Computed values

crystal, symmetry, case, theory, relative change in volume per atom [%]
24R-silicon carbide, "R3m, #160", "Cl_C center (site 3 of 8), 12.5% Cl substitution", r2SCAN, 14.72